Calculated properties

trigonal SiBCP (P3m1), (112̄0) slab | r2SCAN+rVV10 | γ_surf: 2.07 J m⁻²
rhombohedral SnGeTe₂ (R3m), (101̄7) slab | r²SCAN | γ_surf: 0.20 J m⁻²
MoHg7As6P6O (P1), (011) surface | r2SCAN+rVV10 (remark: perhaps lowered by a distortion) | γ_surf: 0.41 J m⁻²
tetragonal VTa₂O₆ (I4₁/amd), (001) slab | r²SCAN | γ_surf: 1.10 J m⁻²
orthorhombic Au₂TiHf₂B₄ (Immm), (001) slab | r²SCAN | γ_surf: 1.67 J m⁻²
orthorhombic Ga₅ZnHfP₇ (C222), (111) slab | r²SCAN | γ_surf: 1.00 J m⁻²
trigonal ThPt₂O₆ (P3̄1m), (0001) slab | r²SCAN (remark: perhaps lowered by a distortion) | γ_surf: 1.57 J m⁻²
Li2PrNdTe4 (P2/m), (31-1) surface | r²SCAN | γ_surf: 0.32 J m⁻²
orthorhombic AlCsGeO₄ (Pma2), (010) slab | r²SCAN | γ_surf: 0.80 J m⁻²
tetragonal Al₃Ir₄Li (I4/mmm), (116) slab | r2SCAN+rVV10 | γ_surf: 2.89 J m⁻²
monoclinic In₂₃MnAs₈Se₂₃Br (Cm), (112̄) slab | r2SCAN+rVV10 | γ_surf: 0.68 J m⁻²
tetragonal IrReHf₂ (P4/mmm), (201) slab | r²SCAN | γ_surf: 2.85 J m⁻²
CaMgSe2 (R-3m), (10-14) surface | r2SCAN+rVV10 | γ_surf: 0.53 J m⁻²
monoclinic Ni₂₀Mo₃B₆ (C2/m), (201) slab, spin-unpolarized | r²SCAN | γ_surf: 2.55 J m⁻²
monoclinic Pd₄Sb (C2/m), (001) slab | r²SCAN | γ_surf: 1.06 J m⁻²
triclinic Hf₃TiGe₇TcF₃₂ (P1), (010) slab | r2SCAN+rVV10 | γ_surf: 0.29 J m⁻²
cubic TaTiBa₂O₆ (Fm3̄m), (210) slab | r²SCAN | γ_surf: 1.33 J m⁻²
orthorhombic Ag₂Tb₅Sb (Pna2₁), (210) slab | r2SCAN+rVV10 (remark: perhaps lowered by a distortion) | γ_surf: 1.21 J m⁻²
Cu2HgSiTeS3 (Cm), (010) surface | r²SCAN | γ_surf: 0.39 J m⁻²
tetragonal CoSn₂ (cobalt distannide) (I4/mcm), (312) slab | r²SCAN | γ_surf: 0.79 J m⁻²
trigonal Ti₉O₂N₄ (P3̄c1), (112̄0) slab | r²SCAN | γ_surf: 2.60 J m⁻²
monoclinic PtNi₂Co₃ (C2), (001) slab | r²SCAN | γ_surf: 1.67 J m⁻²
tetragonal Sm₂Pr₃Ge₃ (I4cm), (102) slab | r²SCAN | γ_surf: 0.97 J m⁻²
monoclinic Ag₂Sr₄O₅ (C2/m), (310) slab | r²SCAN | γ_surf: 0.57 J m⁻²
cubic RuNiP (F4̄3m), (110) slab, spin-unpolarized | r²SCAN | γ_surf: 1.98 J m⁻²
Sr12Ge3SiO8 (I23), (110) surface | r²SCAN (remark: may be polar) | γ_surf: 0.70 J m⁻²
HfNiGe (Pnma), (112) surface, no spin | r²SCAN | γ_surf: 2.04 J m⁻²
δ-Al₃Pd₂ (P3̄m1), (112̄0) slab | r²SCAN | γ_surf: 1.50 J m⁻²
monoclinic Pa₄CuTl₁₁F₃₂ (Pm), (021) slab | r²SCAN (remark: perhaps lowered by a distortion) | γ_surf: 0.20 J m⁻²
orthorhombic Bi₂Ba₅O₂ (Pnma), (011) slab | r2SCAN+rVV10 | γ_surf: 0.61 J m⁻²
trigonal Al₂TlN₂ (P3m1), (0001) slab | r²SCAN | γ_surf: 0.17 J m⁻²
cubic SnRhRuLi (F4̄3m), (311) slab | r2SCAN+rVV10 | γ_surf: 1.78 J m⁻²